1. InMgCsF6 (Imma): DFT-r2SCAN computed electronic band gap 5.56 eV